intermetallic ScCu4Al (F-43m) was studied in HSE06, where its density of states within about 0.2 eV of the Fermi level equals 0.093 states/eV per atom.
Within HSE12s, TiZrCGe (P-6m2) is found to have a density of states within about 0.2 eV of the Fermi level of 0.278 states/eV per atom.